| formula | space group | system | functional | remark | result |
|---|---|---|---|---|---|
| GaAl2As3 | P3m1 | -2% (10-10) biaxial strain | HSE06 hybrid DFT | - | calculated minimum vertical band gap 2.017 eV |
| K5H4F | R-3m | - | r2SCAN meta-GGA | without LO-TO splitting | highest phonon wavenumber at q = 0 (without LO–TO splitting) 811 cm-1 |